[r2SCAN] Cd4OS3(110) surface [#31], CdO-terminated, with Cd beneath: isotropic part of the surface stress tensor (positive for tension) = -0.3 N/m
[r2SCAN] InRu2Y2(101) surface [#71], terminated by half a layer of In, with Y beneath: isotropic part of the surface stress tensor (positive for tension) = 2.2 N/m
[r2SCAN] C14 Mn2Nb(0001) surface, terminated by half a layer of Mn, with Nb beneath: isotropic part of the surface stress tensor (positive for tension) = -0.6 N/m
[r2SCAN] LaSnZn(0001) surface [#194], terminated by half a layer of La, with Sn beneath: isotropic part of the surface stress tensor (positive for tension) = -0.2 N/m
[r2SCAN] As2HfTi(10-10) surface [#186], terminated by As (out of HfTiAs), with HfTi (out of HfTiAs) and 2 As beneath: isotropic part of the surface stress tensor (positive for tension) = 1.0 N/m
[r2SCAN] beta-MgMoO4(110) surface [#12], O-terminated, with O and Mg beneath: isotropic part of the surface stress tensor (positive for tension) = 1.3 N/m
[r2SCAN] Ba2Cu2F12Fe(010) surface [#2], F-terminated, with F and BaCuF beneath: isotropic part of the surface stress tensor (positive for tension) = 0.7 N/m
[r2SCAN] cubic GeS8V4(110) surface, S-terminated, with half a layer of S and V beneath: isotropic part of the surface stress tensor (positive for tension) = 0.6 N/m